Computed values

With r2SCAN+D3(BJ), we obtain for a free-standing 2D crystal of YbOBr (ytterbium oxide bromide) (space group #129) (1 ML) an E_vac − E_F of 7.10 eV.